Task: estimate the r2SCAN with half a core hole result for an O atom (neighbours Ga at 1.76 Å (which has 4 O), Ga at 1.77 Å (4 O); 3.58 Å from the defect) at an O vacancy (charge +2; the missing O was bonded to 3 Ga and 1 Zn; nearest metals Ga at 2.4 Å, Ga at 2.4 Å, Ga at 2.5 Å, Zn at 2.7 Å and Zn at 3.0 Å) in amorphous Ga-Zn mixed oxide with a molar Ga-to-Zn ratio of 2:1 (broadened by 1 eV, energy scale aligned to the experimental peak of ZnO) (remark: not checked against measurements; a learned potential made the glass; includes a lasting rearrangement of the glass).
Answer: σ_peak (O K-edge absorption, 1st of 3 peaks) 0.87 Mb, cross section at the 2nd of 3 maxima in the O K-edge NEXAFS 1.10 Mb and σ_abs at the 3rd of 3 O K-edge peaks 0.53 Mb

Task: estimate the LAK with a full core hole on r2SCAN geometries result for an O atom (neighbours Ga at 1.91 Å (which has 4 O), Zn at 2.08 Å (4 O), In at 2.25 Å (5 O), In at 2.31 Å (5 O); 2.26 Å from the defect) at an O vacancy (charge +2; the missing O was bonded to 1 In and 2 Ga; nearest metals In at 2.2 Å, Ga at 2.2 Å, Ga at 2.3 Å, In at 3.4 Å and Zn at 3.4 Å) in amorphous oxide with a metal composition of In:Ga:Zn = 2:3:1 (broadened by 1 eV, energy scale aligned to the experimental peak of ZnO) (remark: not checked against measurements; a learned potential made the glass).
Answer: σ_peak (O K-edge absorption, 1st of 2 peaks) 0.97 Mb and cross section at the 2nd of 2 maxima in the O K-edge NEXAFS 0.75 Mb

Task: estimate the r2SCAN with a full core hole result for an O atom (of a hydroxyl; neighbours Zn at 2.07 Å (which has 4 O), In at 2.16 Å (5 O), In at 2.20 Å (6 O); H at 0.966 Å; 0.97 Å from the defect) at interstitial H (charge +1; as a hydroxyl; nearest metals Zn at 2.5 Å, Zn at 2.6 Å, In at 2.6 Å, In at 2.6 Å and Zn at 2.8 Å) in amorphous In-Zn oxide (In:Zn = 1:2) (1 eV broadening, energy scale calibrated to ZnO's measured peak) (remark: not checked against measurements; a learned potential made the glass).
Answer: σ_peak (O K-edge absorption, 1st of 2 peaks) 1.14 Mb and cross section at the 2nd of 2 maxima in the O K-edge NEXAFS 0.96 Mb

Task: estimate the r2SCAN with half a core hole result for an O atom (of a hydroxyl; neighbours In at 2.18 Å (which has 5 O), In at 2.26 Å (5 O), In at 2.28 Å (5 O); H at 0.999 Å; 1.0 Å from the defect) at interstitial H (charge +1; as a hydroxyl; nearest metals In at 2.5 Å, In at 2.5 Å, Zn at 2.6 Å, In at 2.7 Å and In at 2.7 Å) in low-density amorphous structure of InGaZnO4 at 4.75 grams per cubic centimetre (broadened by 1 eV, energy scale aligned to the experimental peak of ZnO) (remark: not checked against measurements; a learned potential made the glass).
Answer: σ_peak (O K-edge absorption, 1st of 2 peaks) 0.68 Mb and cross section at the 2nd of 2 maxima in the O K-edge NEXAFS 1.38 Mb

Task: estimate the LAK with a full core hole on r2SCAN geometries result for an O atom (neighbours Ga at 1.85 Å (which has 4 O), Ga at 1.89 Å (4 O), In at 2.45 Å (5 O)) in amorphous In-Ga mixed oxide with a molar In-to-Ga ratio of 1:2 (quenched sample no. 8, free of defects, convolved with a 1 eV broadening function, energies calibrated on the observed peak of ZnO) (remark: not checked against measurements; a learned potential made the glass).
Answer: σ_peak (O K-edge absorption, 1st of 3 peaks) 1.21 Mb, cross section at the 2nd of 3 maxima in the O K-edge NEXAFS 0.97 Mb and σ_abs at the 3rd of 3 O K-edge peaks 0.40 Mb

Task: estimate the r2SCAN with half a core hole result for the mean spectrum of 8 random O atoms in non-crystalline Ga2O3 (quenched sample no. 5, free of defects, convolved with a 1 eV broadening function, energies calibrated on the observed peak of ZnO) (remark: not checked against measurements; a learned potential made the glass).
Answer: σ_peak of the O K-edge absorption (single peak) 0.98 Mb

Q: What does r2SCAN with half a core hole give for an O atom (neighbours Zn at 2.03 Å (which has 4 O), In at 2.08 Å (5 O), Zn at 2.09 Å (5 O), In at 2.20 Å (6 O)) in amorphous In-Ga-Zn oxide (In:Ga:Zn = 1:3:6) (defect-free, quenched sample 5, 1 eV broadening, energy scale calibrated to ZnO's measured peak) (remark: not checked against measurements; a learned potential made the glass)?
A: The σ_peak (O K-edge absorption, 1st of 2 peaks) is 1.00 Mb and the cross section at the 2nd of 2 maxima in the O K-edge NEXAFS is 0.88 Mb.

Q: What does LAK with a full core hole on r2SCAN geometries give for an O atom (neighbours Ga at 1.97 Å (which has 5 O), In at 2.24 Å (4 O), In at 2.24 Å (6 O), In at 2.28 Å (5 O); 2.61 Å from the defect) at an O vacancy (charge 0; the missing O was bonded to 3 In and 1 Ga; nearest metals In at 1.7 Å, In at 2.0 Å, Ga at 2.4 Å, In at 2.7 Å and In at 3.6 Å) in amorphous In-Ga mixed oxide with a molar In-to-Ga ratio of 3:1 (broadened by 1 eV, energy scale aligned to the experimental peak of ZnO) (remark: not checked against measurements; a learned potential made the glass)?
A: The σ_peak (O K-edge absorption, 1st of 2 peaks) is 1.26 Mb and the cross section at the 2nd of 2 maxima in the O K-edge NEXAFS is 0.53 Mb.

Task: estimate the r2SCAN with a full core hole result for an O atom (neighbours Zn at 1.91 Å (which has 4 O), In at 2.11 Å (5 O), In at 2.14 Å (6 O), Zn at 2.26 Å (5 O)) in amorphous oxide with a metal composition of In:Ga:Zn = 4:2:3 (quenched sample no. 5, free of defects, convolved with a 1 eV broadening function, energies calibrated on the observed peak of ZnO) (remark: not checked against measurements; a learned potential made the glass).
Answer: σ_peak (O K-edge absorption, 1st of 2 peaks) 0.94 Mb and cross section at the 2nd of 2 maxima in the O K-edge NEXAFS 0.70 Mb

Task: estimate the LAK with a full core hole on r2SCAN geometries result for an O atom (neighbours Ga at 1.81 Å (which has 4 O), In at 2.13 Å (5 O), In at 2.15 Å (7 O); 2.25 Å from the defect) at an O vacancy (charge +2; the missing O was bonded to 2 In and 2 Ga; nearest metals Ga at 2.2 Å, In at 2.6 Å, In at 2.7 Å, Ga at 2.7 Å and Ga at 3.4 Å) in amorphous In-Ga mixed oxide with a molar In-to-Ga ratio of 2:1 (broadened by 1 eV, energy scale aligned to the experimental peak of ZnO) (remark: not checked against measurements; a learned potential made the glass).
Answer: σ_peak (O K-edge absorption, 1st of 3 peaks) 1.01 Mb, cross section at the 2nd of 3 maxima in the O K-edge NEXAFS 0.74 Mb and σ_abs at the 3rd of 3 O K-edge peaks 0.57 Mb

Task: estimate the LAK with a full core hole on r2SCAN geometries result for an O atom (neighbours Ga at 1.80 Å (which has 4 O), Ga at 1.90 Å (5 O), In at 2.18 Å (6 O)) in amorphous In-Ga mixed oxide with a molar In-to-Ga ratio of 1:5 (quenched sample no. 4, free of defects, convolved with a 1 eV broadening function, energies calibrated on the observed peak of ZnO) (remark: not checked against measurements; a learned potential made the glass).
Answer: σ_peak (O K-edge absorption, 1st of 3 peaks) 1.39 Mb, cross section at the 2nd of 3 maxima in the O K-edge NEXAFS 0.53 Mb and σ_abs at the 3rd of 3 O K-edge peaks 0.46 Mb

Q: What does r2SCAN with a full core hole give for an O atom (neighbours Ga at 1.83 Å (which has 4 O), Zn at 2.06 Å (4 O), In at 2.14 Å (5 O), Zn at 2.16 Å (5 O); 2.58 Å from the defect) at an O vacancy (charge +2; the missing O was bonded to 2 In and 1 Ga; nearest metals In at 2.2 Å, Ga at 2.3 Å, In at 2.6 Å, In at 3.0 Å and Ga at 3.4 Å) in amorphous oxide with a metal composition of In:Ga:Zn = 3:2:1 (broadened by 1 eV, energy scale aligned to the experimental peak of ZnO) (remark: not checked against measurements; a learned potential made the glass)?
A: The σ_peak of the O K-edge absorption (single peak) is 1.08 Mb.

Task: estimate the r2SCAN with a full core hole result for an O atom (of a hydroxyl; neighbours In at 2.20 Å (which has 5 O), In at 2.22 Å (5 O), In at 2.40 Å (6 O); H at 1.003 Å; 1.0 Å from the defect) at interstitial H (charge +1; as a hydroxyl; nearest metals In at 2.6 Å, Ga at 2.7 Å, In at 2.7 Å, In at 2.8 Å and In at 2.8 Å) in amorphous oxide with a metal composition of In:Ga:Zn = 3:1:1 (broadened by 1 eV, energy scale aligned to the experimental peak of ZnO) (remark: not checked against measurements; a learned potential made the glass).
Answer: σ_peak (O K-edge absorption, 1st of 4 peaks) 0.70 Mb, cross section at the 2nd of 4 maxima in the O K-edge NEXAFS 0.59 Mb, σ_abs at the 3rd of 4 O K-edge peaks 1.37 Mb and peak absorption cross section σ_peak at the oxygen K edge (4th peak out of 4) 0.39 Mb

Task: estimate the LAK with a full core hole on r2SCAN geometries result for an O atom (neighbours Zn at 1.90 Å (which has 4 O), Zn at 1.94 Å (4 O), Zn at 1.95 Å (4 O), In at 2.64 Å (6 O)) in amorphous oxide with a metal composition of In:Ga:Zn = 5:1:3 (quenched sample no. 6, free of defects, convolved with a 1 eV broadening function, energies calibrated on the observed peak of ZnO) (remark: not checked against measurements; a learned potential made the glass).
Answer: σ_peak (O K-edge absorption, 1st of 4 peaks) 1.12 Mb, cross section at the 2nd of 4 maxima in the O K-edge NEXAFS 0.83 Mb, σ_abs at the 3rd of 4 O K-edge peaks 0.43 Mb and peak absorption cross section σ_peak at the oxygen K edge (4th peak out of 4) 0.42 Mb

Task: estimate the r2SCAN with half a core hole result for an O atom (neighbours Ga at 1.83 Å (which has 4 O), Ga at 1.85 Å (5 O), Zn at 1.97 Å (4 O), Ga at 2.31 Å (4 O); 3.03 Å from the defect) at an O vacancy (charge 0; the missing O was bonded to 1 In and 2 Ga; nearest metals Ga at 1.5 Å, Ga at 1.6 Å, In at 2.3 Å, Zn at 2.9 Å and Zn at 2.9 Å) in amorphous oxide with a metal composition of In:Ga:Zn = 1:2:1 (broadened by 1 eV, energy scale aligned to the experimental peak of ZnO) (remark: not checked against measurements; a learned potential made the glass).
Answer: σ_peak (O K-edge absorption, 1st of 3 peaks) 1.13 Mb, cross section at the 2nd of 3 maxima in the O K-edge NEXAFS 1.00 Mb and σ_abs at the 3rd of 3 O K-edge peaks 0.69 Mb

Q: What does r2SCAN with half a core hole give for an O atom (neighbours Zn at 2.09 Å (which has 5 O), In at 2.13 Å (5 O), In at 2.18 Å (6 O), In at 2.19 Å (6 O)) in amorphous In-Zn mixed oxide with a molar In-to-Zn ratio of 2:1 (quenched sample #3, defects: none, rearranged to lower energy, broadening: 1 eV, energy calibration: measured ZnO peak) (remark: not checked against measurements; a learned potential made the glass)?
A: The σ_peak (O K-edge absorption, 1st of 3 peaks) is 0.87 Mb, the cross section at the 2nd of 3 maxima in the O K-edge NEXAFS is 0.99 Mb and the σ_abs at the 3rd of 3 O K-edge peaks is 0.39 Mb.

Task: estimate the r2SCAN with half a core hole result for an O atom (of a hydroxyl; neighbours Zn at 2.01 Å (which has 4 O), Zn at 2.10 Å (4 O), In at 2.15 Å (5 O); H at 0.997 Å; 1.0 Å from the defect) at interstitial H (charge +1; as a hydroxyl; nearest metals Zn at 2.4 Å, Zn at 2.4 Å, Zn at 2.5 Å, Zn at 2.6 Å and Zn at 2.7 Å) in amorphous In-Zn mixed oxide with a molar In-to-Zn ratio of 1:5 (broadened by 1 eV, energy scale aligned to the experimental peak of ZnO) (remark: not checked against measurements; a learned potential made the glass; includes a lasting rearrangement of the glass).
Answer: σ_peak (O K-edge absorption, 1st of 3 peaks) 0.88 Mb, cross section at the 2nd of 3 maxima in the O K-edge NEXAFS 0.98 Mb and σ_abs at the 3rd of 3 O K-edge peaks 1.60 Mb

Q: What does LAK with a full core hole on r2SCAN geometries give for an O atom (neighbours Zn at 1.99 Å (which has 4 O), Zn at 2.04 Å (4 O), In at 2.11 Å (4 O), In at 2.23 Å (6 O)) in amorphous oxide with a metal composition of In:Ga:Zn = 2:1:1 (quenched sample no. 8, free of defects, convolved with a 1 eV broadening function, energies calibrated on the observed peak of ZnO) (remark: not checked against measurements; a learned potential made the glass)?
A: The σ_peak of the O K-edge absorption (single peak) is 1.38 Mb.

Q: What does r2SCAN with a full core hole give for an O atom (of a hydroxyl; neighbours Ga at 1.86 Å (which has 4 O), In at 2.09 Å (6 O); H at 1.034 Å; 1.03 Å from the defect) at interstitial H (charge +1; as a hydroxyl; nearest metals Ga at 2.5 Å, Ga at 2.5 Å, In at 2.6 Å, Ga at 2.7 Å and In at 3.1 Å) in amorphous oxide with a metal composition of In:Ga:Zn = 2:2:1 (broadened by 1 eV, energy scale aligned to the experimental peak of ZnO) (remark: not checked against measurements; a learned potential made the glass)?
A: The σ_peak (O K-edge absorption, 1st of 4 peaks) is 0.66 Mb, the cross section at the 2nd of 4 maxima in the O K-edge NEXAFS is 0.92 Mb, the σ_abs at the 3rd of 4 O K-edge peaks is 1.38 Mb and the peak absorption cross section σ_peak at the oxygen K edge (4th peak out of 4) is 0.66 Mb.

Task: estimate the r2SCAN with a full core hole result for an O atom (neighbours Ga at 1.80 Å (which has 4 O), In at 2.05 Å (5 O), In at 2.21 Å (6 O)) in amorphous In-Ga oxide (In:Ga = 1:1) (defect-free, quenched sample 8, 1 eV broadening, energy scale calibrated to ZnO's measured peak) (remark: not checked against measurements; a learned potential made the glass).
Answer: σ_peak (O K-edge absorption, 1st of 3 peaks) 0.90 Mb, cross section at the 2nd of 3 maxima in the O K-edge NEXAFS 0.97 Mb and σ_abs at the 3rd of 3 O K-edge peaks 0.69 Mb

Q: What does r2SCAN with half a core hole give for an O atom (of a hydroxyl; neighbours Zn at 1.94 Å (which has 4 O), Zn at 2.01 Å (4 O), Zn at 2.10 Å (4 O); H at 0.994 Å; 0.99 Å from the defect) at interstitial H (charge +1; as a hydroxyl; nearest metals Zn at 2.5 Å, Ga at 2.5 Å, Zn at 2.5 Å, Zn at 2.6 Å and Zn at 2.7 Å) in amorphous Ga-Zn mixed oxide with a molar Ga-to-Zn ratio of 1:5 (broadened by 1 eV, energy scale aligned to the experimental peak of ZnO) (remark: not checked against measurements; a learned potential made the glass)?
A: The σ_peak (O K-edge absorption, 1st of 3 peaks) is 0.70 Mb, the cross section at the 2nd of 3 maxima in the O K-edge NEXAFS is 1.60 Mb and the σ_abs at the 3rd of 3 O K-edge peaks is 0.56 Mb.

Q: What does r2SCAN with half a core hole give for an O atom (neighbours Ga at 1.80 Å (which has 4 O), Zn at 1.94 Å (4 O), Zn at 1.98 Å (4 O)) in amorphous oxide with a metal composition of In:Ga:Zn = 1:3:2 (quenched sample no. 8, free of defects, convolved with a 1 eV broadening function, energies calibrated on the observed peak of ZnO) (remark: not checked against measurements; a learned potential made the glass)?
A: The σ_peak (O K-edge absorption, 1st of 2 peaks) is 1.25 Mb and the cross section at the 2nd of 2 maxima in the O K-edge NEXAFS is 0.47 Mb.

Task: estimate the r2SCAN with a full core hole result for an O atom (of a hydroxyl; neighbours Zn at 1.99 Å (which has 5 O), In at 2.25 Å (6 O), In at 2.33 Å (5 O); H at 0.988 Å; 0.99 Å from the defect) at interstitial H (charge +1; as a hydroxyl; nearest metals Zn at 2.5 Å, In at 2.8 Å, In at 2.9 Å, In at 2.9 Å and In at 3.0 Å) in amorphous oxide with a metal composition of In:Ga:Zn = 10:1:1 (broadened by 1 eV, energy scale aligned to the experimental peak of ZnO) (remark: not checked against measurements; a learned potential made the glass).
Answer: σ_peak of the O K-edge absorption (single peak) 1.27 Mb

Task: estimate the r2SCAN with half a core hole result for an O atom (of a hydroxyl; neighbours Zn at 2.08 Å (which has 4 O), Zn at 2.11 Å (4 O), In at 2.13 Å (5 O); H at 0.988 Å; 0.99 Å from the defect) at interstitial H (charge +1; as a hydroxyl; nearest metals Zn at 2.4 Å, Zn at 2.6 Å, Ga at 2.6 Å, In at 2.8 Å and Ga at 2.8 Å) in amorphous In-Ga-Zn oxide (In:Ga:Zn = 1:1:2) (1 eV broadening, energy scale calibrated to ZnO's measured peak) (remark: not checked against measurements; a learned potential made the glass).
Answer: σ_peak (O K-edge absorption, 1st of 2 peaks) 0.56 Mb and cross section at the 2nd of 2 maxima in the O K-edge NEXAFS 1.52 Mb

Q: What does r2SCAN with half a core hole give for an O atom (neighbours Zn at 1.90 Å (which has 4 O), Zn at 1.94 Å (4 O), In at 2.07 Å (5 O)) in amorphous In-Ga-Zn oxide (In:Ga:Zn = 4:1:1) (defect-free, quenched sample 6, 1 eV broadening, energy scale calibrated to ZnO's measured peak) (remark: not checked against measurements; a learned potential made the glass)?
A: The σ_peak (O K-edge absorption, 1st of 3 peaks) is 0.90 Mb, the cross section at the 2nd of 3 maxima in the O K-edge NEXAFS is 1.07 Mb and the σ_abs at the 3rd of 3 O K-edge peaks is 0.52 Mb.

Q: What does r2SCAN with a full core hole give for an O atom (neighbours In at 2.05 Å (which has 5 O), In at 2.11 Å (6 O), In at 2.12 Å (6 O)) in amorphous In-Zn oxide (In:Zn = 5:1) (defect-free, quenched sample 1, 1 eV broadening, energy scale calibrated to ZnO's measured peak) (remark: not checked against measurements; a learned potential made the glass)?
A: The σ_peak (O K-edge absorption, 1st of 2 peaks) is 0.82 Mb and the cross section at the 2nd of 2 maxima in the O K-edge NEXAFS is 0.80 Mb.

Q: What does r2SCAN with half a core hole give for an O atom (neighbours Ga at 1.91 Å (which has 5 O), Zn at 2.07 Å (4 O), Zn at 2.08 Å (5 O), In at 2.31 Å (6 O), In at 2.43 Å (6 O)) in amorphous oxide with a metal composition of In:Ga:Zn = 2:1:3 (quenched sample #6, defects: none, rearranged to lower energy, broadening: 1 eV, energy calibration: measured ZnO peak) (remark: not checked against measurements; a learned potential made the glass)?
A: The σ_peak (O K-edge absorption, 1st of 3 peaks) is 0.82 Mb, the cross section at the 2nd of 3 maxima in the O K-edge NEXAFS is 0.97 Mb and the σ_abs at the 3rd of 3 O K-edge peaks is 0.87 Mb.

Q: What does LAK with a full core hole on r2SCAN geometries give for an O atom (neighbours Zn at 1.84 Å (which has 3 O), Zn at 1.98 Å (4 O), Zn at 2.00 Å (4 O), Zn at 2.02 Å (4 O); 3.3 Å from the defect) at an O vacancy (charge +2; the missing O was bonded to 4 Zn; nearest metals Zn at 2.4 Å, Zn at 2.5 Å, Zn at 2.7 Å, Zn at 2.8 Å and Zn at 3.2 Å) in amorphous Ga-Zn mixed oxide with a molar Ga-to-Zn ratio of 1:2 (broadened by 1 eV, energy scale aligned to the experimental peak of ZnO) (remark: not checked against measurements; a learned potential made the glass)?
A: The σ_peak (O K-edge absorption, 1st of 2 peaks) is 1.07 Mb and the cross section at the 2nd of 2 maxima in the O K-edge NEXAFS is 0.50 Mb.

Q: What does r2SCAN with a full core hole give for an O atom (neighbours Ga at 1.85 Å (which has 5 O), Ga at 1.87 Å (5 O), Ga at 1.99 Å (5 O)) in amorphous oxide with a metal composition of In:Ga:Zn = 1:4:1 (quenched sample no. 5, free of defects, convolved with a 1 eV broadening function, energies calibrated on the observed peak of ZnO) (remark: not checked against measurements; a learned potential made the glass)?
A: The σ_peak (O K-edge absorption, 1st of 3 peaks) is 1.02 Mb, the cross section at the 2nd of 3 maxima in the O K-edge NEXAFS is 1.08 Mb and the σ_abs at the 3rd of 3 O K-edge peaks is 0.86 Mb.

Q: What does r2SCAN with a full core hole give for an O atom (neighbours Ga at 1.84 Å (which has 4 O), Ga at 1.85 Å (4 O), Ga at 2.01 Å (5 O)) in amorphous Ga-Zn mixed oxide with a molar Ga-to-Zn ratio of 1:1 (quenched sample no. 2, free of defects, convolved with a 1 eV broadening function, energies calibrated on the observed peak of ZnO) (remark: not checked against measurements; a learned potential made the glass)?
A: The σ_peak of the O K-edge absorption (single peak) is 1.41 Mb.

Task: estimate the r2SCAN with half a core hole result for an O atom (neighbours In at 2.09 Å (which has 6 O), In at 2.12 Å (6 O), In at 2.16 Å (6 O), In at 2.26 Å (6 O)) in non-crystalline In2O3 (quenched sample no. 6, free of defects, convolved with a 1 eV broadening function, energies calibrated on the observed peak of ZnO) (remark: not checked against measurements; a learned potential made the glass).
Answer: σ_peak (O K-edge absorption, 1st of 2 peaks) 1.03 Mb and cross section at the 2nd of 2 maxima in the O K-edge NEXAFS 1.10 Mb